B_Si near the a-SiO2/a-InGaZnO4 interface (model 2), distance from interface 1 into the amorphous SiO2: 3.0 Å
functional: HISS
remark: one site in one model; includes a wider rearrangement of the stack; the same calculation in HSE06 missed its lab check
0/-1 CTL referenced to the VBM of amorphous InGaZnO4: 1.40 eV